First-principles data

Compound & Symmetry & Case & Functional & Result \\
\hline
In4NPAs2 & P3m1 & +1.5% biaxial strain in the (10-10) plane & r²SCAN+SOC & DOS near E$_F$ (about ±0.2 eV) 0.083 states/eV per atom; strain energy E$_s$ 4.004 meV atom⁻¹; half-trace of the in-plane stress tensor (compression negative) 1.743 GPa \\
orthorhombic BiAsOS$_2$ & Ima2 & - & SevenNet-0 (machine-learned potential) & ΔE$_f$ -0.39 eV per atom \\
rhombohedral CdB$_2$PbO$_6$ & R$\bar{3}$ & biaxial ε$_∥$ = +2.4%, (10$\bar{1}$0) plane & M06-SX & calculated band gap E$_g$ 3.09 eV \\
trigonal Zr$_2$SSe$_3$ & P$\bar{3}$m1 & - & rVV10 & calculated smallest valence-to-conduction band gap at the same k-point 0.500 eV \\